DFT results

- a parallel bilayer of WSi2N4 in AbBcBbA AbBcBbA stacking, under a vertical pressure of 8 GPa, sites lettered from the bottom, anions in capitals: HSE06-D3(BJ) on r²SCAN+rVV10 geometries (remark: not checked against measurements; sensitive to the layer spacing, which this method didn't relax) energy (enthalpy) relative to AbBcBbA BcCaCcB stacking 252.23 meV per unit cell